| crystal | system | method | remark | transition level above valence band of monoclinic HfO2 (0/-2) [eV] | transition level below conduction band of monoclinic HfO2 (0/-2) [eV] | transition level above valence band of amorphous SiO2 (0/-2) [eV] | transition level below conduction band of amorphous SiO2 (0/-2) [eV] |
|---|---|---|---|---|---|---|---|
| O interstitial near the m-HfO2(001)/a-SiO2 interface | 5.2 Å inward from interface 2 in amorphous SiO2, bonded to 1 O + 2 Si at q = +1 and to 2 Si at q = -2 | HSE06 | one site in one model; the defect moves or rebonds away from this site; not converged with the cell's size; this method missed its lab check | 2.42 | 3.26 | 3.02 | 4.45 |